Simulation summary

Compound; Space group; Case; Method; Remark; Result
β-Si3N4(0001) with 6.0 NH2 and 6.0 NH per nm²; -; band of the umbrella of CH3 bonded to N (2 modes per cell) at the reacting site after the step N-H* + Mo(NtBu)2(NMe2)2 → N-Mo(NtBu)2(NMe2)* + HNMe2, 1.5 nm² cell; PBEsol; "such values missed their lab check in r2SCAN+rVV10; the product may have lower forms"; intensity-weighted average harmonic wavenumber 1375 1/cm
bare molybdenum (110) substrate; -; "band of the antisymmetric Mo-N stretch of N bonded to two C and two Mo (mixed with the skeletal bend at N bonded to two C and two Mo; one mode per cell) at the reacting site before the step NMe2* → MeN=CH2* + H* (earlier: NMe2 is adsorbed alone), in-plane cell area of 1.1 nm²"; rev-vdW-DF2; such values missed their lab check in r2SCAN+rVV10; harmonic wavenumber 387 1/cm
4H-SiC; -; P at the Si position neighboring a F interstitial defect (P_Si–F_i), 4H polytype, charge 0, Cs symmetry, local vibrational mode: the highest of 2 found about its light atoms, mostly of atoms other than the defect's P and F, in a phonon gap; HSE06 at r2SCAN's lattice; "its lab check passed, but had no case like this; further local modes may be missing"; harmonic wavenumber 713 1/cm
H-terminated Si(100)-(2×1) (one H per dimer atom); -; "band of the umbrella of CH3 bonded to C (mixed with the wag of CH2 bonded to C and N; 7 modes per cell) at the reacting site after the step Si-H* + Hf(NEt2)4 → Si-Hf(NEt2)3* + HNEt2, in-plane cell area of 1.2 nm²"; rev-vdW-DF2; the product may have lower forms; intensity-weighted average harmonic wavenumber 1346 1/cm
GaSb; -; Be at the Ga position neighboring a H interstitial defect (Be_Ga–H_i), charge 0, C3v symmetry, local vibrational mode: the 3rd highest of 4; r2SCAN; less sure, as it changed much with one k-point; harmonic wavenumber 369 1/cm
hydroxylated monoclinic HfO2(-111), with 2.3 terminal OH and 2.3 bridging OH per nm²; -; band of the O-H stretch of OH bonded to Hf (one mode per cell) at the reacting site after the step O-H* + O-Hf(OH)3* → (O)2Hf(OH)2* + H2O (earlier: HfCl4 binds at O-H and loses Cl as HCl, then H2O replaces the grafted group's Cl with OH, releasing HCl (three times)), 1.3 nm² cell; rev-vdW-DF2; "such values missed their lab check in r2SCAN+rVV10; the product may have lower forms"; harmonic wavenumber 3798 1/cm
(101) surface of α-cristobalite SiO2 with 4.9 Q³ silanols/nm²; -; "band of the bend of OH bonded to Si (mixed with the Si-O stretch of OH bonded to Si; motion of the slab's own bonds; one mode per cell) at the reacting site before the step O-SiMe3* + SiH(NMe2)3 → O-SiH(NMe2)2* + SiMe3(NMe2) (earlier: SiMe3(NMe2) binds at O-H and loses NMe2 as HNMe2), in-plane cell area of 1.6 nm²"; rev-vdW-DF2; such values missed their lab check in r2SCAN+rVV10; harmonic wavenumber 974 1/cm
Ru(0001), with a quarter layer of O in hcp hollows (2×2); -; "band of the in-plane vibration of H bonded to three Ru (the higher in wavenumber of 2 such; one mode per cell) at the reacting site after the step MeOH → OMe* + H* (MeOH dissociates at a bond to H), 1.0 nm² cell"; rev-vdW-DF2; "such values missed their lab check in r2SCAN+rVV10; the product may have lower forms"; harmonic wavenumber 823 1/cm
GaAs; -; N at the As position neighboring O at the As position (N_As–O_As), charge +1, Cs symmetry, local vibrational mode: the 2nd highest of 6; RPBE at r2SCAN's lattice; -; harmonic frequency calculated in the 64-atom host supercell with one k-point 436 1/cm
bare aluminum (111) substrate; -; "band of the bend of CH bonded to two C and Ru (mixed with the C-C stretch of CH bonded to two C and Ru; the 4th highest in wavenumber of 6 such; 2 modes per cell) at the reacting site after the step RuCp2 → Ru(C5H5)* + C5H5*, in-plane cell area of 1.1 nm²"; PBEsol; "such values missed their lab check in r2SCAN+rVV10; the product may have lower forms"; intensity-weighted average harmonic wavenumber 982 1/cm
tungstenite (WS2); P63/mmc; N at the S position neighboring a H interstitial defect (N_S–H_i), 2H polytype, at the measured lattice, charge 0, C3v symmetry, local vibrational mode: the 3rd highest of 4; PBEsol; -; harmonic wavenumber 613 1/cm
GaN; -; B at the Ga position neighboring a F interstitial defect (B_Ga–F_i), charge 0, C1 but nearly Cs symmetry, local vibrational mode: the 5th highest of 7, in a phonon gap; r2SCAN; its lab check passed, but had no case like this; "harmonic wavenumber 471 1/cm; ω_harm (defect B: ¹¹B → ¹⁰B) 474 1/cm"
bare Rh(111); -; band of the Hf-Cl stretch of Cl bonded to Hf (one mode per cell) at the reacting site after the step HfCl4 → HfCl3* + Cl*, 1.0 nm² cell; PBEsol; "such values missed their lab check in r2SCAN+rVV10; the product may have lower forms"; harmonic wavenumber 367 1/cm
bare silver (111) substrate; -; gain peak (mostly the umbrella of CH3 bonded to Si) in the infrared difference spectrum (after less before, reacting groups only, field normal to the surface, 20 cm-1 line width) of the step SiMe3(NMe2) → SiMe3* + NMe2*, in-plane cell area of 1.2 nm²; r2SCAN+rVV10; "such values missed their lab check in r2SCAN+rVV10; the product may have lower forms"; harmonic wavenumber 1258 1/cm
bare iridium (111) substrate; -; band of the Ir-H stretch of IrH bonded to 9 Ir (2 modes per cell) at the reacting site after the step H2 → H* + H* (H2 dissociates at a bond to H), in-plane cell area of 1.0 nm²; r2SCAN+rVV10; "such values missed their lab check in r2SCAN+rVV10; the product may have lower forms"; "intensity-weighted average harmonic wavenumber 2198 1/cm; anharmonic wavenumber ν̃_anh (Morse approximation) 2114 1/cm; vibrational wavenumber in the harmonic approximation with hydrogen exchanged for deuterium 1558 1/cm"
C; Fd-3m; B on C's site next to Mg on C's site, charge +1, C3v symmetry, local vibrational mode: the only one, 2-fold degenerate; RPBE at r2SCAN's lattice; -; harmonic wavenumber 1368 1/cm
InP; -; O at the P position neighboring a P-on-In antisite (O_P–P_In), charge +1, C3v symmetry, local vibrational mode: the highest of 7 found about its light atoms, 2-fold degenerate; HSE06 at r2SCAN's lattice; further local modes may be missing; harmonic frequency calculated in the 64-atom host supercell with one k-point 439 1/cm
Ge; -; Bi on a lattice site neighboring a H interstitial defect (Bi_Ge–H_i), at the measured lattice, charge 0, C3v symmetry, local vibrational mode: the 2nd highest of 2, a bend or wag of H across its bond to Ge, 2-fold degenerate; HSE06; the cell may be too small; harmonic frequency calculated in the 64-atom host supercell with one k-point 844 1/cm
amorphous InGaZnO4 with 6.9 OH per nm²; -; "band of the C-C stretch of CH3 bonded to C (mixed with the rock of CH3 bonded to C; the lower in wavenumber of 2 such; 2 modes per cell) at the reacting site after the step O-H* + Si(OEt)4 → O-Si(OEt)3* + EtOH, 1.2 nm² cell"; r2SCAN+rVV10; "such values missed their lab check in r2SCAN+rVV10; one small patch, and a learned potential made the glass; the product may have lower forms"; intensity-weighted average harmonic wavenumber 949 1/cm
bixbyite In2O3; Ia-3; Zr at the In position neighboring an O self-interstitial (Zr_In–O_i), charge -1, C1 symmetry, local vibrational mode: the highest of 5; PBEsol at r2SCAN's lattice; its lab check passed, but had no case like this; harmonic frequency calculated in the 80-atom host supercell with one k-point 732 1/cm
chlorinated α-Al2O3(0001), with 5.1 terminal Cl and 5.1 bridging OH per nm²; -; "band of the bend of OH bonded to three Al (mixed with the antisymmetric Al-O stretch of OH bonded to three Al; the lower in wavenumber of 2 such; 7 modes per cell), in-plane cell area of 1.4 nm²"; PBEsol; "such values missed their lab check in r2SCAN+rVV10; less sure, as it couples to atoms that were held"; intensity-weighted average harmonic wavenumber 671 1/cm
wurtzite ZnO; P63mc; S on O's site next to a vacancy of Zn, charge -2, Cs symmetry, local vibrational mode: the 2nd highest of 4 found about its light atoms, in a phonon gap; PBEsol at r2SCAN's lattice; its lab check passed, but had no case like this; harmonic wavenumber 334 1/cm
cubic Y2O3; Ia-3; Al on Y's site next to N on O's site, charge +4, C1 symmetry, local vibrational mode: the 3rd highest of 6; r2SCAN; its lab check passed, but had no case like this; "harmonic wavenumber 837 1/cm; harmonic LVM frequency with one ¹⁶O located 1.73 Å from the defect Al replaced by ¹⁸O 820 1/cm"
cubic BAs; -; C at the As position neighboring a B vacancy (C_As–V_B), charge 0, C3v symmetry, local vibrational mode: the 4th highest of 5, in a phonon gap; r2SCAN; "its lab check passed, but had no case like this; a nearby empty level may soften the modes too much; another spin is lower in r2SCAN"; "harmonic wavenumber 422 1/cm; ω_harm (¹²C → ¹³C at the defect's C) 413 1/cm"